Computed values

With DFT (PBEsol), we obtain for B$_2$GaNP$_2$ (space group P3m1, #156) a transverse sound velocity v$_t$ of the polycrystalline aggregate of 5.766 km/s and a Debye temperature Θ$_D$ from the average sound velocity of 834.2 K.

Calculations on HfWSiGe (space group P21/m) with DFT (PBEsol) yield a ΔE$_f$ of -0.3 eV per atom.